| Compound | Symmetry | System | Functional | Remark | Result | measured |
|---|---|---|---|---|---|---|
| CO₂ | No. 64 | under an applied pressure of 0.5 GPa | DFT (LDA) | - | lowest zone-centre optic mode frequency (negative when imaginary) 91.65 cm-1 | - |
| MnCo₄Pd intermetallic | No. 156 | - | PET-OMat-S (machine-learned potential) | - | lowest zone-centre optic mode frequency (negative when imaginary) 69.33 cm-1 | - |
| Sr2CaO2I2 | C2/m | - | DFT-PBEsol | - | lowest zone-centre optic mode frequency (negative when imaginary) 58.74 cm-1; relative permittivity εr (electronic contribution, averaged over directions) 4.121; n_avg (long-wavelength limit, mean over directions) 2.030 | - |
| AuSn₂Bi intermetallic | No. 11 | - | PET-OMat-S (machine-learned potential) | - | lowest zone-centre optic mode frequency (negative when imaginary) 12.37 cm-1 | - |
| CsHSb₂MoO₉ | No. 14 | - | DFT-PBEsol | - | lowest zone-centre optic mode frequency (negative when imaginary) 26.03 cm-1; relative permittivity εr (electronic contribution, averaged over directions) 3.573; n_avg (long-wavelength limit, mean over directions) 1.890 | - |
| lutetium iron silicide LuFeSi | No. 139 | - | DFT (r2SCAN) | doubtful: it relaxed to a cell whose proportions differ from the given one's by over 8% | lowest zone-centre optic mode frequency (negative when imaginary) 90.72 cm-1 | - |
| Sc3BiTe2 | Immm | - | PET-OMAD-S (machine-learned potential) | - | lowest zone-centre optic mode frequency (negative when imaginary) 52.00 cm-1 | - |
| Sc₂Cu₂Al intermetallic | No. 127 | - | PET-MAD-S 1.6 (machine-learned potential) | - | lowest zone-centre optic mode frequency (negative when imaginary) 67.88 cm-1 | - |
| manganese oxide Mn₆O | No. 162 | - | DFT-PBEsol | - | lowest zone-centre optic mode frequency (negative when imaginary) 139.5 cm-1 | - |
| Hf₇Ni₆ intermetallic | No. 166 | - | SevenNet-l3i5 (machine-learned potential) | - | lowest zone-centre optic mode frequency (negative when imaginary) 19.50 cm-1 | - |
| V₃Ta₂Al intermetallic | No. 123 | - | DFT-PBEsol | - | lowest zone-centre optic mode frequency (negative when imaginary) 90.85 cm-1 | - |
| indium gallium phosphide In₄GaP₅ | No. 82 | - | DFT (LDA) | - | lowest zone-centre optic mode frequency (negative when imaginary) 77.62 cm-1 | - |
| W₇Ni intermetallic | No. 229 | - | PET-OMat-S (machine-learned potential) | - | lowest zone-centre optic mode frequency (negative when imaginary) 36.02 cm-1 | - |
| cesium beryllium arsenide CsBe₄As₃ | No. 123 | - | MACE-MPA-0 (machine-learned potential) | - | lowest zone-centre optic mode frequency (negative when imaginary) 45.62 cm-1 | - |
| Lu₆NiIn₂ intermetallic | No. 189 | - | PET-OMat-S (machine-learned potential) | - | lowest zone-centre optic mode frequency (negative when imaginary) 47.67 cm-1 | - |
| AgCd5 | I4/mcm | - | PET-MAD-S 1.6 (machine-learned potential) | - | lowest zone-centre optic mode frequency (negative when imaginary) 30.17 cm-1 | - |
| Hf₅Ru₃ intermetallic | No. 123 | - | hybrid DFT (HSE06) | - | lowest zone-centre optic mode frequency (negative when imaginary) 52.00 cm-1 | - |
| Sc2NbAs3 | I4/mmm | - | PET-OMat-S (machine-learned potential) | - | lowest zone-centre optic mode frequency (negative when imaginary) 69.56 cm-1 | - |
| SnGaZnCu₄Mn | No. 123 | - | DFT-PBEsol | - | lowest zone-centre optic mode frequency (negative when imaginary) -57.48 cm-1 | - |
| monoclinic benzene (C6H6) | P21/c | at 1.5 GPa | rVV10 | - | lowest zone-centre optic mode frequency (negative when imaginary) 53.84 cm-1 | - |
| LaLiGa intermetallic | No. 194 | - | PET-OMAD-S (machine-learned potential) | - | lowest zone-centre optic mode frequency (negative when imaginary) 43.89 cm-1 | - |
| CoPt₂Ni₉ intermetallic | No. 123 | - | EAM (force field) | - | lowest zone-centre optic mode frequency (negative when imaginary) 79.19 cm-1 | - |
| Ti6Ga2N | Fm-3m | - | DFT-PBEsol | - | lowest zone-centre optic mode frequency (negative when imaginary) 127.1 cm-1 | - |
| Sc5Bi4S | I4/mmm | - | PET-OMat-S (machine-learned potential) | - | lowest zone-centre optic mode frequency (negative when imaginary) 29.01 cm-1 | - |
| barium manganese oxide BaMn₃O₄ | No. 65 | - | PET-OMat-S (machine-learned potential) | - | lowest zone-centre optic mode frequency (negative when imaginary) 84.45 cm-1 | - |
| sodium lithium zinc telluride NaLiZnTe₂ | No. 119 | - | DFT (LDA) | - | lowest zone-centre optic mode frequency (negative when imaginary) 55.83 cm-1 | - |
| UAsTe | P4/nmm | - | DFT-PBEsol | - | lowest zone-centre optic mode frequency (negative when imaginary) 55.44 cm-1 | - |
| dolomite CaMgC2O6 | R-3 | - | DFT (r2SCAN) | - | lowest zone-centre optic mode frequency (negative when imaginary) 152.3 cm-1; relative permittivity εr (electronic contribution, averaged over directions) 2.656; n_avg (long-wavelength limit, mean over directions) 1.630; linear birefringence (e-ray index minus o-ray index) -0.172 | refractive index 1.62 (dolomite, single value for birefringent mineral), size of the birefringence 0.179 (dolomite, at 589 nm, uniaxial negative) |
| Be₃Cd₄S₆Se | No. 160 | - | PET-OMat-S+D3(BJ) (machine-learned potential) | - | lowest zone-centre optic mode frequency (negative when imaginary) 23.00 cm-1 | - |
| lanthanum tin carbide La₃SnC₂ | No. 139 | - | MACE-MPA-0 (machine-learned potential) | - | lowest zone-centre optic mode frequency (negative when imaginary) 26.55 cm-1 | - |
| BNH₂ | No. 96 | under an applied pressure of 1 GPa | r2SCAN+D3(BJ) | - | lowest zone-centre optic mode frequency (negative when imaginary) 59.85 cm-1 | - |
| MnIr₃Ga₄ intermetallic | No. 229 | - | PET-OMat-S (machine-learned potential) | not the ground state | lowest zone-centre optic mode frequency (negative when imaginary) 91.04 cm-1 | - |